r²SCAN+rVV10 gives Hg2KCsSb2 (P-3m1) an interband part of Im ε(ω) at a photon energy of 3 eV of 12 and an interband part of Im ε(ω) at a photon energy of 5 eV of 3.0.

r2SCAN gives CuPrSb2 (P4/nmm) an interband part of Im ε(ω) at a photon energy of 0.5 eV of 21, an interband part of Im ε(ω) at a photon energy of 0.75 eV of 23, an interband part of Im ε(ω) at a photon energy of 1 eV of 17, an interband part of Im ε(ω) at a photon energy of 1.25 eV of 14, an interband part of Im ε(ω) at a photon energy of 1.5 eV of 15 and an interband part of Im ε(ω) at a photon energy of 2 eV of 16.

r2SCAN predicts that AuRu2Y4 (R-3m) has an interband part of Im ε(ω) at a photon energy of 0.5 eV of 50, an interband part of Im ε(ω) at a photon energy of 0.75 eV of 44, an interband part of Im ε(ω) at a photon energy of 1 eV of 38, an interband part of Im ε(ω) at a photon energy of 1.25 eV of 27, an interband part of Im ε(ω) at a photon energy of 1.5 eV of 32 and an interband part of Im ε(ω) at a photon energy of 2 eV of 18.

r²SCAN+rVV10 gives AuSbTe2 (R-3m) an interband part of Im ε(ω) at a photon energy of 0.5 eV of 21, an interband part of Im ε(ω) at a photon energy of 0.75 eV of 75, an interband part of Im ε(ω) at a photon energy of 1 eV of 46, an interband part of Im ε(ω) at a photon energy of 1.25 eV of 74, an interband part of Im ε(ω) at a photon energy of 1.5 eV of 72 and an interband part of Im ε(ω) at a photon energy of 2 eV of 33.

r2SCAN gives ZnCu2Ir (I-4m2) an interband part of Im ε(ω) at a photon energy of 0.5 eV of 40, an interband part of Im ε(ω) at a photon energy of 0.75 eV of 34, an interband part of Im ε(ω) at a photon energy of 1 eV of 37, an interband part of Im ε(ω) at a photon energy of 1.25 eV of 31, an interband part of Im ε(ω) at a photon energy of 1.5 eV of 22 and an interband part of Im ε(ω) at a photon energy of 2 eV of 21.

r2SCAN gives Al6Y5La (Immm) an interband part of Im ε(ω) at a photon energy of 0.5 eV of 6.3, an interband part of Im ε(ω) at a photon energy of 0.75 eV of 12, an interband part of Im ε(ω) at a photon energy of 1 eV of 22, an interband part of Im ε(ω) at a photon energy of 1.25 eV of 33, an interband part of Im ε(ω) at a photon energy of 1.5 eV of 42 and an interband part of Im ε(ω) at a photon energy of 2 eV of 30.

r2SCAN gives Ca6AuIn2 (P42/mnm) an interband part of Im ε(ω) at a photon energy of 0.5 eV of 56, an interband part of Im ε(ω) at a photon energy of 0.75 eV of 52, an interband part of Im ε(ω) at a photon energy of 1 eV of 56, an interband part of Im ε(ω) at a photon energy of 1.25 eV of 33, an interband part of Im ε(ω) at a photon energy of 1.5 eV of 25 and an interband part of Im ε(ω) at a photon energy of 2 eV of 12.

r2SCAN predicts that HfTa2N4 (Cmcm) has an interband part of Im ε(ω) at a photon energy of 3 eV of 3.5 and an interband part of Im ε(ω) at a photon energy of 5 eV of 7.9.

r2SCAN predicts that CuMnLa2N (P4/mmm) has an interband part of Im ε(ω) at a photon energy of 0.5 eV of 28, an interband part of Im ε(ω) at a photon energy of 0.75 eV of 37, an interband part of Im ε(ω) at a photon energy of 1 eV of 33, an interband part of Im ε(ω) at a photon energy of 1.25 eV of 17, an interband part of Im ε(ω) at a photon energy of 1.5 eV of 14 and an interband part of Im ε(ω) at a photon energy of 2 eV of 14.

r2SCAN gives Ta5Si3N (P63/mcm) an interband part of Im ε(ω) at a photon energy of 0.5 eV of 76, an interband part of Im ε(ω) at a photon energy of 0.75 eV of 51, an interband part of Im ε(ω) at a photon energy of 1 eV of 48, an interband part of Im ε(ω) at a photon energy of 1.25 eV of 37, an interband part of Im ε(ω) at a photon energy of 1.5 eV of 35 and an interband part of Im ε(ω) at a photon energy of 2 eV of 24.

r2SCAN gives AgZr2 (C2/m) an interband part of Im ε(ω) at a photon energy of 3 eV of 15 and an interband part of Im ε(ω) at a photon energy of 5 eV of 6.5.

r2SCAN predicts that Au3Y (Pmmn) has an interband part of Im ε(ω) at a photon energy of 3 eV of 6.7 and an interband part of Im ε(ω) at a photon energy of 5 eV of 7.5.

r2SCAN gives ZnCu2Pd (I-4m2) an interband part of Im ε(ω) at a photon energy of 0.5 eV of 34, an interband part of Im ε(ω) at a photon energy of 0.75 eV of 18, an interband part of Im ε(ω) at a photon energy of 1 eV of 18, an interband part of Im ε(ω) at a photon energy of 1.25 eV of 14, an interband part of Im ε(ω) at a photon energy of 1.5 eV of 13 and an interband part of Im ε(ω) at a photon energy of 2 eV of 12.

r2SCAN predicts that diiridium phosphide (Fm-3m) has an interband part of Im ε(ω) at a photon energy of 3 eV of 16 and an interband part of Im ε(ω) at a photon energy of 5 eV of 9.3.

r2SCAN gives Be6Ir5Li (Immm) an interband part of Im ε(ω) at a photon energy of 0.5 eV of 69, an interband part of Im ε(ω) at a photon energy of 0.75 eV of 39, an interband part of Im ε(ω) at a photon energy of 1 eV of 30, an interband part of Im ε(ω) at a photon energy of 1.25 eV of 21, an interband part of Im ε(ω) at a photon energy of 1.5 eV of 17 and an interband part of Im ε(ω) at a photon energy of 2 eV of 15.

r2SCAN predicts that HgRu2Lu3 (P4/mmm) has an interband part of Im ε(ω) at a photon energy of 3 eV of 8.7 and an interband part of Im ε(ω) at a photon energy of 5 eV of 11.

r2SCAN predicts that GaPtScGe (Amm2) has an interband part of Im ε(ω) at a photon energy of 0.5 eV of 38, an interband part of Im ε(ω) at a photon energy of 0.75 eV of 27, an interband part of Im ε(ω) at a photon energy of 1 eV of 25, an interband part of Im ε(ω) at a photon energy of 1.25 eV of 31, an interband part of Im ε(ω) at a photon energy of 1.5 eV of 29 and an interband part of Im ε(ω) at a photon energy of 2 eV of 23.

r2SCAN gives Au2CuMn (I4/mmm) an interband part of Im ε(ω) at a photon energy of 0.5 eV of 91, an interband part of Im ε(ω) at a photon energy of 0.75 eV of 52, an interband part of Im ε(ω) at a photon energy of 1 eV of 27, an interband part of Im ε(ω) at a photon energy of 1.25 eV of 23, an interband part of Im ε(ω) at a photon energy of 1.5 eV of 18 and an interband part of Im ε(ω) at a photon energy of 2 eV of 17.

r2SCAN gives Ga5Pd3Sr2 (Ibam) an interband part of Im ε(ω) at a photon energy of 0.5 eV of 92, an interband part of Im ε(ω) at a photon energy of 0.75 eV of 62, an interband part of Im ε(ω) at a photon energy of 1 eV of 43, an interband part of Im ε(ω) at a photon energy of 1.25 eV of 34, an interband part of Im ε(ω) at a photon energy of 1.5 eV of 24 and an interband part of Im ε(ω) at a photon energy of 2 eV of 11.

r2SCAN predicts that Ag2Ca (P6/mmm) has an interband part of Im ε(ω) at a photon energy of 0.5 eV of 16, an interband part of Im ε(ω) at a photon energy of 0.75 eV of 3.9, an interband part of Im ε(ω) at a photon energy of 1 eV of 6.8, an interband part of Im ε(ω) at a photon energy of 1.25 eV of 25, an interband part of Im ε(ω) at a photon energy of 1.5 eV of 17 and an interband part of Im ε(ω) at a photon energy of 2 eV of 10.

r2SCAN gives GaAg5Mg2 (Pbam) an interband part of Im ε(ω) at a photon energy of 3 eV of 6.8 and an interband part of Im ε(ω) at a photon energy of 5 eV of 3.0.

r2SCAN predicts that Ga4Ru3Sc (Pmma) has an interband part of Im ε(ω) at a photon energy of 3 eV of 11 and an interband part of Im ε(ω) at a photon energy of 5 eV of 11.

r2SCAN gives Sn2InRh (Cmcm) an interband part of Im ε(ω) at a photon energy of 3 eV of 20 and an interband part of Im ε(ω) at a photon energy of 5 eV of 9.1.

r2SCAN gives HfMoC2 (R3m) an interband part of Im ε(ω) at a photon energy of 3 eV of 24 and an interband part of Im ε(ω) at a photon energy of 5 eV of 13.